Calculated properties

Compound; Symmetry; Case; Functional; Remark; Result
amorphous Ga₂O₃; -; "Ga atom (with a share of the trapped electrons; neighbours O at 1.90, 1.91, 1.93 and 2.21 Å; nearest metal Ga at 2.48 Å; 1.76 Å from the defect) at an O vacancy with one H 2.6 Å away (charge -1; as H on metal; the missing O was bonded to 4 Ga; the metals nearest to the vacant site are Ga at 1.5 Å, Ga at 1.8 Å, Ga at 2.3 Å, Ga at 2.3 Å and Ga at 3.3 Å)"; r2SCAN ΔSCF; "not checked against measurements; a learned potential made the glass; metals trap two of the electrons; without the cell's charged background, about 0.2 eV higher per unit of positive charge"; Ga 2p core-level shift (CLS) from the mean Ga binding energy in the pristine film -0.66 eV
rutile SnO2; P42/mnm; Zn on Sn's site, charge +1, spin 3/2, about Cs symmetry, nucleus: O with 2 Sn at 2.15 to 2.16 Å and 1 Zn at 2.36 Å, with the most spin, mean of 2 alike; PBEsol on HSE06 geometries; "a lower, rearranged state exists; not a gapped ground state in this method"; "Fermi contact hyperfine coupling a_iso of ¹⁷O -7.15 MHz; uniaxial hyperfine constant b of the oxygen-17 nucleus (A∥ = a + 2b) -29.7 MHz; CQ(¹⁷O) -6.93 MHz; Voronoi atomic spin population ρ 0.629 electrons"
low-cristobalite SiO₂ (101) facet terminated by single silanols at 4.9/nm²; -; "C atom (in C8H17FeN2; bonded to H, N and 2 C; one of 2 alike) of the adsorbed product of the step O-H* + Fe(iPr-amd)2 → O-Fe(iPr-amd)* + HiPr-amd (iPr-amd = N,N'-diisopropylacetamidinato), surface concentration Γ = 0.61 nm⁻²"; r2SCAN ΔSCF on r2SCAN+rVV10 geometries; "its lab check passed, but had no case like this; the product may have lower forms; less sure, as electrons probably drifted into a level that the hole pulls down"; C 1s binding energy (referenced to the vacuum level of the adsorbate-free surface, calibrated to one measured line) 290.89 eV
2H-AlN; -; O_{N}–O_{N}, charge -1, spin 1/2, about C1 symmetry, nucleus: N with 4 Al at 1.87 to 1.93 Å, 1.93 Å from the atom with the most spin; PBEsol on HSE06 geometries; this charge is never the stable one; "isotropic hyperfine parameter A_iso of ¹⁴N 28.6 MHz; dipolar hyperfine coupling T of ¹⁴N (A∥ = A_iso + 2T) 1.61 MHz; ¹⁴N quadrupole coupling constant e²qQ/h 0.20 MHz; Voronoi atomic spin population ρ 0.046 electrons"
hydroxylated monoclinic ZrO₂(001) slab with 7.5 bridging OH per square nanometre; -; etch step *Zr + *OH + HF(g) + H2O(g) → *Zr-F + H2O(g) + H2O(g) (HF turning OH into H2O, with H2O as the proton's relay), simulation box with 1.07 nm² in-plane area; r2SCAN+rVV10; -; "ZPE correction to Ea (adsorbed state → TS) -0.03 eV; zero-point energy correction to the TS energy with respect to the isolated reactants 0.13 eV; ZPE correction to the coadsorption energy of both molecules before reaction 0.16 eV; ZPE correction to the reaction energy (separated reactants → separated products) 0.00 eV"
H-terminated Ge(110) (one H per top Ge atom) with 4.4 HCl per nm² adsorbed; -; periodic surface cell, 1.36 nm² in area; r2SCAN+rVV10; a rebuilt layer, which a real surface needn't reach; "mean Bader charge of lifted surface Ge bonded to 2 Cl from the added atoms, before modification 0.31 e; mean Bader charge on the modified surface, lifted Ge bonded to 2 added Cl 1.26 e; mean interatomic distance r(Ge–Ge) in the intact back bonds before the surface is modified, for a lifted surface Ge that goes on to bind 2 added Cl 2.431 angstrom; mean length after the modification step of the back bonds to germanium that remain intact, at a lifted surface germanium atom bonded to 2 of the added chlorine atoms 2.435 angstrom"
rock salt AlN with B on 4.17% of the cation sites and Lu on 4.17% of the cation sites; -; stress-free, one quasi-random Al44B2Lu2N48 cell; HSE06 on r2SCAN+rVV10 geometries; the same calculation in r2SCAN+rVV10 missed its lab check; relative energy with respect to the wurtzite phase 334.0 meV per formula unit
amorphous GeS2; -; reaction Ge-S + H2 → Ge-H + H-S of one molecule with one Ge-S bond, mean over 3 typical bonds; r2SCAN on r2SCAN+rVV10 geometries; "the same calculation in r2SCAN+rVV10 missed its lab check on reaction energies; a learned potential made the glass"; energy change on reaction, starting from the free gas and the gas-free glass (negative when favoured) 0.47 eV